Compound & Space group & Case & Functional & Result \\
\hline
orthorhombic chromium sulfide chloride & Pmmn & neutral S$_{i}$, 24-atom simulation cell & vdW-DF2 & cell spin magnetic moment 24 μ_B; maximum local spin moment 2.896 μ_B \\
hexagonal VNbCSn & P-6m2 & - & HSE06 & calculated electronic band gap 0.00 eV \\